Crystal; Space group; System; Method; Result; experimental value
ordered LiCl0.5Br0.5; R-3m; -; DFT (LDA); calculated minimum direct band gap 5.192 eV; -
Pb3Se2Te; P-3m1; -; MS2; calculated minimum direct band gap 0.601 eV; -
RuNiGe2 (ruthenium nickel germanide); Pmc21; biaxially strained by +2.4% in the (001) plane; DFT-r2SCAN; "longest center-to-vertex distance in the Ni coordination polyhedron 2.520 Å; out-of-plane strain ε⊥ for the (001) orientation -1.752 %"; -
V6FeGe; Pm-3; -; AM05; average volume per atom 13 A^3/atom; -
intermetallic Au2CuSn; Pmm2; -; DFT-PBE; calculated band gap 0.0 eV; -
ordered Mg0.25Zn0.75O; P-43m; uniaxially strained by -1.5% along [001]; DFT-PBE; average volume per atom 12 A^3/atom; -
COPbSn; P3m1; -; rev-vdW-DF2; average volume per atom 19 A^3/atom; -
A-type O3Y2; -; -; DFT-PBEsol; "lattice constant a 3.637 Å; lattice parameter c 5.783 Å; ρ_calc 5.660 g/cc; average nearest-neighbor distance 2.257 Å; minimum distance from Y to any other atom 2.185 Å"; O3Y2 (cubic, Ia-3): density = 5.03 g/cm³ (X-ray density)
MnFe4Pt2Pd3; Pm; -; PET-OMat-S (machine-learned potential); average volume per atom 14 A^3/atom; -
ordered GaSb0.25As0.75; P-43m; -; r2SCAN+D3(BJ); average volume per atom 24 A^3/atom; -
C3Si2; R-3m; -; GFN1-xTB (tight binding); calculated band gap 0.0 eV; -
ordered ZnS0.75Se0.25; Pm; uniaxially strained by +0.75% along [001]; DFT (LDA); "directionally averaged hole effective mass (harmonic mean) 0.396 mₑ; strain energy Es 0.287 meV per atom; uniaxial normal stress (compression negative) 0.637 GPa"; -